Calculated properties

The recoil ejection of HfF(OH) from the surface of amorphous HfO2 with 6.7 OH per nm², then modified (added HF: 1.7 per nm²) (kick along the outward normal to the group HfF(OH) as a whole, which has 4 Hf-O bonds to the surface and whose Hf lies 2.06 Å below the highest atom, 1.19 nm² cell at 0 K, one trajectory after a recoil of 10.69 eV, the departing fragment being the kicked atoms with any ligands that hung on them, less any that have broken away) was studied in r2SCAN molecular dynamics (remark: may be off, as the trajectory didn't conserve energy well; a learned potential made the glass), where its Δz_frag at t = 264.75 fs equals 3.50 Å and its Δz_frag at t = 343.86 fs equals 4.00 Å.